Computed values

## Mo₇Ti (P2/m), +5.4% shear deformation between [100] and [010]
PBE results
mean distance to the nearest neighbour: 2.692 Å
shortest distance from Mo to its first shell of neighbours: 2.689 Å
longest distance from Mo to its first shell of neighbours: 2.787 Å

## NiAgCu2 (P2), +4.5% biaxial strain in the (001) plane, other dimensions held
PBEsol results
mean distance to the nearest neighbour: 2.622 Å
shortest distance from Cu to its first shell of neighbours: 2.599 Å
longest distance from Cu to its first shell of neighbours: 2.836 Å